According to PBEsol, iridium on (110)-oriented GaP capped with 3 atomic layers of silicon has a base-10 logarithm of the density of mid-gap states of 13.23 per eV and cm² and a W_sep of 2.98 J/m^2.
According to PBEsol, Al on 3-plane Si on GaAs(110) has a base-10 logarithm of the density of mid-gap states of 13.92 per eV and cm² and a W_sep of 2.09 J/m^2.
At the PBEsol level, Ag/H/InP(110) shows a base-10 logarithm of the density of mid-gap states of 13.81 per eV and cm² and a W_sep of 0.747 J/m^2.